Computed values

Compound & Space group & Method & Remark & Result \\
\hline
Nb$_{2}$Fe & Pmmm & DFT (r2SCAN) & - & largest atom-resolved magnetic moment 2.20 Bohr magnetons; spontaneous magnetization 0.28 T; absolute value of the spin polarization at E$_{F}$ 28 %; FM stabilisation energy against the most favourable competing order 17 meV per magnetic atom \\
SrCrSnAs2 & Pbcm & r2SCAN+rVV10 & - & largest atom-resolved magnetic moment 3.00 Bohr magnetons; spontaneous magnetization 0.00 T; absolute value of the spin polarization at E$_{F}$ 0.00 %; FM stabilisation energy against the most favourable competing order -20 meV per magnetic atom \\
Mn$_{3}$Se$_{2}$S & Cmcm & r2SCAN+rVV10 & - & largest atom-resolved magnetic moment 4.28 Bohr magnetons; spontaneous magnetization 0.00 T; FM stabilisation energy against the most favourable competing order -205 meV per magnetic atom \\
Co$_{2}$Pd$_{6}$B & P$\bar{3}$m1 & DFT (r2SCAN) & the magnetic order is undecided & largest atom-resolved magnetic moment 2.20 Bohr magnetons; spontaneous magnetization 0.00 T; absolute value of the spin polarization at E$_{F}$ 0.00 %; FM stabilisation energy against the most favourable competing order -3 meV per magnetic atom \\
Hf$_{2}$TiO$_{5}$ & Pnma & r2SCAN+U & - & largest atom-resolved magnetic moment 0.98 Bohr magnetons; spontaneous magnetization 0.00 T; FM stabilisation energy against the most favourable competing order -87 meV per magnetic atom \\
Sc$_{2}$TiSi & Pbcm & DFT (r2SCAN) & the magnetic order is undecided & largest atom-resolved magnetic moment 0.70 Bohr magnetons; spontaneous magnetization 0.02 T; absolute value of the spin polarization at E$_{F}$ 21 %; FM stabilisation energy against the most favourable competing order -3 meV per magnetic atom \\
Mn$_{2}$AlGe & P4/mmm & DFT (r2SCAN) & - & largest atom-resolved magnetic moment 3.21 Bohr magnetons; spontaneous magnetization 0.00 T; absolute value of the spin polarization at E$_{F}$ 0.00 %; FM stabilisation energy against the most favourable competing order -88 meV per magnetic atom \\
NbOF & P2/m & DFT (r2SCAN) & the magnetic order is undecided & largest atom-resolved magnetic moment 0.40 Bohr magnetons; spontaneous magnetization 0.00 T; absolute value of the spin polarization at E$_{F}$ 0.00 %; FM stabilisation energy against the most favourable competing order -3 meV per magnetic atom \\